Simulation summary

Calculations on the reaction GeCl2(g) + H* → GeHCl2* (insertion in a surface bond) at a surface Si atom on hydrogen-terminated Si(001)-2×1 surface (slab area 2.36 nm² per cell) with r²SCAN+rVV10 (remark: not checked against measurements) yield a reactant adsorption energy (negative if bound) of -0.60 eV and an E_rxn of the product vs. separated reactants of -1.02 eV. Calculations on the reaction O-H* + VOCl3 → O-VOCl2* + HCl (first ligand exchange) on α-cristobalite SiO2(101) with 4.9 single silanols per nm² (1.63 nm² cell) with rev-vdW-DF2//r²SCAN+rVV10 (remark: not checked against measurements) yield an adsorption energy before reaction (negative if bound) of -0.37 eV, a reaction energy with both reactants and products at infinite separation of 0.01 eV, an E_rxn at the most stable site found (separated products vs. separated reactants) of -0.17 eV, a ΔE_rxn from the separated reactants to the adsorbed products, prior to desorption of -0.42 eV and a product desorption energy of 0.43 eV. Calculations on the reaction Ga(CH3)3(g) + H* → Ga(CH3)2* + CH4(g) (exchange with a surface group; the molecule's C atom bonds to the surface group's H atom, and the rest of the molecule stays on the surface) at a surface N adatom on AlN(0001)-(2×2):H with N adatoms (periodic surface cell, 1.00 nm²) with RPBE//r²SCAN+rVV10 (remark: not checked against measurements) yield an adsorption energy before reaction (negative if bound) of -0.04 eV, a reaction energy with both reactants and products at infinite separation of -0.53 eV, a ΔE_rxn from the separated reactants to the adsorbed products, prior to desorption of -0.40 eV and a product desorption energy of -0.12 eV. With HSE06-D3(BJ)//r²SCAN+rVV10, we obtain for the etch step (*Ge)(*GeF)(*Si)SiF + HF(g) → (*Ge)(*GeF)SiF2 + *SiH (HF breaking the Si-Si back bond) on Si0.5Ge0.5(100)-(2×1), with one F on each dimer atom (at the Si that starts bonded to F at 1.59, Si at 2.35, Ge at 2.39 and Ge at 2.47 Å, whose 2.35 Å bond breaks, 1.22 nm² cell) (remark: not checked against measurements; one random arrangement of the alloy) a reactant adsorption energy (negative if bound) of -0.47 eV and a product energy minus the sum of the isolated reactant energies of -0.68 eV. Calculations on the etch step HBr(g) → Br (on 1 Hf) + H (on 1 O) (HBr splitting its H-Br bond, starting over Hf and O) on hydroxylated m-HfO₂(-111) with 2.3 terminal OH and 2.3 μ-OH per nm² (1.31 nm^2 surface supercell) with rev-vdW-DF2//r²SCAN+rVV10 (remark: not checked against measurements) yield an adsorption energy before reaction (negative if bound) of -0.52 eV and a reaction energy with the separated reactants as the zero of energy of -1.50 eV. With HSE06-D3(BJ)//r²SCAN+rVV10, we obtain for the reaction SiH2Cl2(g) → SiHCl2* + H* (dissociative adsorption) at two neighbouring top atoms (bare C and bare C) on 4H-SiC(000-1) with all other sites capped by H (periodic surface cell, 0.98 nm²) (remark: not checked against measurements) an adsorption energy before reaction (negative if bound) of -0.55 eV and a reaction energy with the separated reactants as the zero of energy, to the product of -4.93 eV. With rev-vdW-DF2//r²SCAN+rVV10, we obtain for the reaction O-H* + ZrCl4 → O-ZrCl3* + HCl (first ligand exchange) on Ge(100)-(2×1) with one OH and one H per dimer, all OH on the same side of the dimer row (periodic surface cell, 1.28 nm²) (remark: not checked against measurements) an adsorption energy before reaction (negative if bound) of -1.40 eV, a reaction energy with both reactants and products at infinite separation of -0.59 eV, a ΔE_rxn from the separated reactants to the adsorbed products, prior to desorption of -0.70 eV and a product desorption energy of 0.12 eV. With ωB97M-V//r²SCAN+rVV10 with a CCSD(T) cluster correction, we obtain for the reaction N-SiCl3* + N2H4 → N-SiCl2(NHNH2)* + HCl (co-reactant's ligand exchange; following N-H* + SiCl4 → N-SiCl3* + HCl; the grafted Si is bonded to one NH of the surface) on beta-Si₃N₄ (0001) surface, 6.0 NH₂/nm² + 6.0 NH/nm² (periodic surface cell, 1.50 nm²) (remark: not checked against measurements) an adsorption energy before reaction (negative if bound) of -0.60 eV. Calculations on the reaction O-H* + SiH(NMe2)3 → O-SiH(NMe2)2* + HNMe2 (first ligand exchange) on hydroxylated wurtzite ZnO(0001), OH_br density = 5.6 nm⁻² (br = bridging) (periodic surface cell, 1.08 nm²) with rev-vdW-DF2//r²SCAN+rVV10 (remark: not checked against measurements; the polar slab has an unscreened field) yield an adsorption energy before reaction (negative if bound) of -0.95 eV, a reaction energy with both reactants and products at infinite separation of -0.07 eV, an E_rxn at the most stable site found (separated products vs. separated reactants) of -1.17 eV, a ΔE_rxn from the separated reactants to the adsorbed products, prior to desorption of -0.64 eV and a product desorption energy of 0.57 eV.